First-principles data

- Al5AsSb4 (R3m), at 1.5 GPa: HSE06 lowest optical phonon frequency at Γ (imaginary shown as negative) 40.56 cm^-1
- Rb2SiH6 (Fm-3m, no. 225): LDA lowest optical phonon frequency at Γ (imaginary shown as negative) 97.97 cm^-1, direction-averaged optical dielectric constant 3.314, directionally averaged long-wavelength refractive index 1.821, signed birefringence (nε − nω) 0.000